When Mo3ReS6Te2 (Cm, #8) (at 4 GPa) is calculated with mBEEF, the electronic DOS in a window of about ±0.4 eV centered on the Fermi energy is 0.239 states/eV per atom.
We ran LDA on NbAu (Pnma, no. 62) and found that its electronic DOS in a window of about ±0.4 eV centered on the Fermi energy is 0.827 states/eV per atom.
We ran HSE06 on Pd8AuGe2 (C2/m) and found that its electronic DOS in a window of about ±0.4 eV centered on the Fermi energy is 0.288 states/eV per atom.
We ran r²SCAN+D3(BJ) on NbMo<sub>3</sub>Se<sub>7</sub>Te (P3m1, no. 156) and found that its electronic DOS in a window of about ±0.4 eV centered on the Fermi energy is 0.254 states/eV per atom.
We ran r2SCAN on FePb4 (P4/mcc) (on the lattice of FeSn4) and found that its electronic DOS in a window of about ±0.4 eV centered on the Fermi energy is 0.444 states/eV per atom, its electron spin polarization in an energy window around E<sub>F</sub> is -18.13 % and its maximum atom-resolved spin moment is 2.497 Bohr magnetons.
We ran HSE06 on Cd<sub>3</sub>HfRh<sub>8</sub> (P3m1, no. 156) (constrained to the Mg<sub>3</sub>HfRh<sub>8</sub> lattice) and found that its electronic DOS in a window of about ±0.4 eV centered on the Fermi energy is 0.437 states/eV per atom.
When V<sub>4</sub>Pd<sub>4</sub>AgAu<sub>3</sub> (C2, no. 5) is calculated with GAM, the electronic DOS in a window of about ±0.4 eV centered on the Fermi energy is 0.870 states/eV per atom and the maximum atom-resolved spin moment is 0.000 Bohr magnetons.
When Ru<sub>2</sub>Ni<sub>6</sub>Si<sub>3</sub>Ge (Pm, no. 6) ((100) biaxial strain, ε = +1%) is calculated with LDA, the electronic DOS in a window of about ±0.4 eV centered on the Fermi energy is 0.627 states/eV per atom.
When Ta<sub>2</sub>VSnSe<sub>8</sub> (P3m1, no. 156) (-2% [11-20] uniaxial strain) is calculated with optB88-vdW, the electronic DOS in a window of about ±0.4 eV centered on the Fermi energy is 0.490 states/eV per atom, the electron spin polarization in an energy window around E<sub>F</sub> is 32.30 % and the maximum atom-resolved spin moment is 1.378 Bohr magnetons.
When Ti2TaNbNi2Ga10 (I4/mmm) is calculated with r2SCAN, the electronic DOS in a window of about ±0.4 eV centered on the Fermi energy is 0.645 states/eV per atom.
We ran LDA on C<sub>18</sub>H<sub>8</sub>N<sub>4</sub>Te<sub>2</sub> (C2/m, no. 12) and found that its electronic DOS in a window of about ±0.4 eV centered on the Fermi energy is 0.164 states/eV per atom.
When Sc<sub>2</sub>Al<sub>3</sub>SiGe (P-1, no. 2) (P-1 ordering, 100% unlike pairs) is calculated with OFR2, the electronic DOS in a window of about ±0.4 eV centered on the Fermi energy is 0.306 states/eV per atom.
We ran OFR2 on Hf<sub>3</sub>Pd<sub>4</sub>Si<sub>4</sub> (Immm, no. 71) and found that its electronic DOS in a window of about ±0.4 eV centered on the Fermi energy is 0.330 states/eV per atom.
We ran r2SCAN on NiGe<sub>4</sub> (P3<sub>1</sub>21, no. 152) ((0001) in-plane biaxial strain of +2%, no out-of-plane cell relaxation) and found that its electronic DOS in a window of about ±0.4 eV centered on the Fermi energy is 0.373 states/eV per atom, its strain energy is 8.355 meV per atom and its average in-plane normal stress (+ tensile, − compressive) is 4.071 GPa.
When ScAg<sub>2</sub>O<sub>4</sub> (I4<sub>1</sub>/a, no. 88) (uniaxial strain ∥ [001]: +1.5%, transverse dimensions constant) is calculated with LDA (remark: doubtful: the average over energy may be far from the value at the Fermi level itself, and can even change the other way), the electronic DOS in a window of about ±0.4 eV centered on the Fermi energy is 0.519 states/eV per atom.
When Fe3Ir4Si (I4/mmm) is calculated with HSE06, the electronic DOS in a window of about ±0.4 eV centered on the Fermi energy is 0.266 states/eV per atom and the maximum atom-resolved spin moment is 3.698 Bohr magnetons.
We ran N12 on Sc<sub>6</sub>Ni<sub>3</sub>Zn<sub>3</sub>BC<sub>2</sub> (C2/m, no. 12) and found that its electronic DOS in a window of about ±0.4 eV centered on the Fermi energy is 0.769 states/eV per atom.
We ran PBEsol on Ga5Sb3N5As3 (Pm) (on the lattice of Ga5Al3N5As3) and found that its electronic DOS in a window of about ±0.4 eV centered on the Fermi energy is 0.268 states/eV per atom.
When Au<sub>5</sub>Cu<sub>4</sub>Ge<sub>2</sub>Sb (P3m1, no. 156) is calculated with r2SCAN, the electronic DOS in a window of about ±0.4 eV centered on the Fermi energy is 0.340 states/eV per atom.
When Mn8Te3Se5 (Cm) is calculated with SOGGA (remark: not the ground state), the electronic DOS in a window of about ±0.4 eV centered on the Fermi energy is 0.916 states/eV per atom, the electron spin polarization in an energy window around E<sub>F</sub> is -11.66 % and the maximum atom-resolved spin moment is 3.073 Bohr magnetons.
When BaLaP2O8 (P-3m1) (on the lattice of BaScP2O8) is calculated with GAM, the electronic DOS in a window of about ±0.4 eV centered on the Fermi energy is 0.749 states/eV per atom.
When Co4Ga (I4/m) (no spin) is calculated with r2SCAN, the electronic DOS in a window of about ±0.4 eV centered on the Fermi energy is 1.505 states/eV per atom and the relative energy (reference: run with ferromagnetic initial moments) is 337.2 meV per Co atom.
When NbB2 (P63/mmc) is calculated with MS-PBEl, the electronic DOS in a window of about ±0.4 eV centered on the Fermi energy is 0.112 states/eV per atom.
We ran r2SCAN on La<sub>2</sub>GaAl<sub>2</sub>Sn (Ama2, no. 40) and found that its electronic DOS in a window of about ±0.4 eV centered on the Fermi energy is 0.399 states/eV per atom and its E − E(P-6m2 order, 25% unlike pairs) is -25.95 meV per atom.
When Ba<sub>2</sub>Nb<sub>3</sub>O<sub>8</sub> (C2/m, no. 12) is calculated with r2SCAN, the electronic DOS in a window of about ±0.4 eV centered on the Fermi energy is 0.344 states/eV per atom.
We ran r2SCAN on MgAg<sub>2</sub>TeSe<sub>4</sub> (P2/m, no. 10) and found that its electronic DOS in a window of about ±0.4 eV centered on the Fermi energy is 0.262 states/eV per atom and its E − E(Imma order, 46% unlike pairs) is 0.146 meV per atom.
We ran MS0 on Hf<sub>4</sub>CB (I4<sub>1</sub>md, no. 109) and found that its electronic DOS in a window of about ±0.4 eV centered on the Fermi energy is 0.697 states/eV per atom.
We ran rev-vdW-DF2 on Cu<sub>4</sub>AlInS<sub>6</sub> (Cm, no. 8) (+1% [001] uniaxial strain) and found that its electronic DOS in a window of about ±0.4 eV centered on the Fermi energy is 0.526 states/eV per atom.
When TlGaAl<sub>3</sub>O<sub>8</sub> (Cm, no. 8) is calculated with mBEEF (remark: doubtful: the average over energy may be far from the value at the Fermi level itself, and can even change the other way), the electronic DOS in a window of about ±0.4 eV centered on the Fermi energy is 0.436 states/eV per atom.
When TiRuPtZn (F-43m, no. 216) is calculated with PBEsol, the electronic DOS in a window of about ±0.4 eV centered on the Fermi energy is 0.210 states/eV per atom and the highest Γ-point phonon frequency of the simulation cell is 315.7 cm^-1.
When MnPd<sub>5</sub>As (P4/mmm, no. 123) ((001) biaxial strain, ε = -3%) is calculated with v2-sregTM (remark: not the ground state), the electronic DOS in a window of about ±0.4 eV centered on the Fermi energy is 0.406 states/eV per atom and the maximum atom-resolved spin moment is 4.017 Bohr magnetons.
When ZrMn<sub>6</sub>GaPb<sub>5</sub> (P-6m2, no. 187) (constrained to the ZrMn<sub>6</sub>GaGe<sub>5</sub> lattice) is calculated with HSE06, the electronic DOS in a window of about ±0.4 eV centered on the Fermi energy is 0.343 states/eV per atom, the electron spin polarization in an energy window around E<sub>F</sub> is -31.83 % and the maximum atom-resolved spin moment is 3.876 Bohr magnetons.